formula & symmetry & theory & formation energy [eV atom⁻¹] & measured \\
\hline
Ti4Si & R-3m & r2SCAN & -0.27 & - \\
La3Au5Si2 & P-6m2 & r2SCAN & -0.83 & - \\
SrTiO2(TeO3) & P21/c & r2SCAN & -2.52 & - \\
Zn$_4$As$_2$Se & P2/m & r2SCAN+rVV10 & -0.32 & - \\
Mg9Nb7O24 & R3 & r2SCAN & -2.85 & - \\
copper cadmium oxide Cu$_2$CdO$_4$ & Fd-3m & r2SCAN & -0.78 & - \\
potassium cobalt ruthenium oxide KCo$_3$Ru$_4$O$_{12}$ & Im-3 & r2SCAN+U & -1.31 & - \\
Ti9PbSi2C6 & P63/mcm & r2SCAN & -0.87 & - \\
Ca-Mg-Cd-Bi compound CaMg$_3$Cd$_2$Bi$_4$ & C2/m & r2SCAN+rVV10 & -0.37 & - \\
magnesium nickel aluminum oxide Mg$_{15}$Ni$_7$Al$_8$O$_{15}$ & P4/mmm & PBEsol & -2.02 & - \\
LiAl(SO3)2·10H2O & P1 & r2SCAN+rVV10 & -1.28 & - \\
Sc-Mn-Al-Bi compound Sc$_2$MnAlBi & P2$_1$ & r2SCAN+rVV10 & -0.51 & - \\
magnesium nickel phosphide Mg$_2$NiP$_2$ & Cmcm & r2SCAN+rVV10 & -0.56 & - \\
Sr-Zn-Pb-Sn compound Sr$_3$ZnPb$_2$Sn & Imm2 & r2SCAN & -0.63 & - \\
scandium indium antimonide ScInSb$_2$ & P1 & r2SCAN+rVV10 & -0.61 & - \\
ScGe$_3$N$_5$ & P2$_1$/m & r2SCAN & -0.56 & - \\
Mn$_2$GaAl(AsO$_4$)$_4$ & C2 & HSE06 & -1.64 & - \\
scandium aluminum chromium nitride Sc$_3$AlCrN$_5$ & P2/c & r2SCAN & -1.74 & - \\
Ba-Sc-Co compound BaScCo$_3$ & R3m & r2SCAN & 0.26 & - \\
CaPbCdSnTe$_4$ & Pmmm & r2SCAN+rVV10 & -0.75 & - \\
hafnium titanium manganese boride HfTi$_7$MnB$_{18}$ & R3m & r2SCAN & -0.99 & - \\
tin molybdenum nitride SnMoN & P-3 & r2SCAN+rVV10 & -0.28 & - \\
iron sulfide FeS & C2/c & r2SCAN & -0.47 & FeS (α, iron-rich pyrrhotite): formation enthalpy = -100 kJ/mol \\
platinum indium telluride Pt$_2$In$_2$Te$_5$ & P-3m1 & r2SCAN+rVV10 & -0.41 & - \\